crystal & system & method & remark & result \\
\hline
Ir2 cluster adsorbed on clean TaC(100) & lowest heaped or upright form & r²SCAN+rVV10 & - & minimum intra-cluster Ir-Ir bond length 2.29 angstrom; shortest distance to a surface C atom 1.94 angstrom; Bader charge transfer from the cluster to the support (positive when the cluster loses electrons) -0.79 e; total Hirshfeld spin moment of the cluster 1.4 μB; metal–support adhesion energy of the whole cluster, with the free cluster held in its adsorbed shape (positive if bound) 5.76 eV \\
amorphous multicomponent oxide with In, Ga and Zn cations in a mole ratio of 4:1:1 & O atom (bonded to 3 In and 1 Zn at 2.06 to 2.38 Å), defect-free, quenched sample 3 & r²SCAN with semicore states & such values missed their lab check; a learned potential made the glass; the sign means little, as η is near 1 & NQCC C_Q for ¹⁷O 3.41 MHz \\
Si2Cl6 adsorbed on Si-terminated NbSi2(10-12) & - & r²SCAN+rVV10//rev-vdW-DF2 & the same calculation in rev-vdW-DF2 missed its lab check on binding energies & adsorption Gibbs free energy ΔG_ads(T, p) at T = 200 °C and p = 10 Pa, harmonic approximation 0.77 eV; adsorption Gibbs free energy ΔG_ads(T, p) at T = 300 °C and p = 10 Pa, harmonic approximation 1.03 eV; adsorption Gibbs free energy ΔG_ads(T, p) at T = 400 °C and p = 10 Pa, harmonic approximation 1.29 eV \\
monoclinic HfO₂ & interstitial Fe atom, charge +2, spin 2, about Ci symmetry, nucleus: O with 1 Fe at 1.98 Å and 3 Hf at 2.11 to 2.21 Å, 1.98 Å from the atom with the most spin, mean of 2 alike & PBEsol on HSE06 geometries & - & ¹⁷O A_iso -9.14 MHz; A_dip(¹⁷O) (A∥ = A_iso + 2A_dip) -2.22 MHz; CQ(¹⁷O) -1.58 MHz; Voronoi spin population of the atom 0.104 electrons \\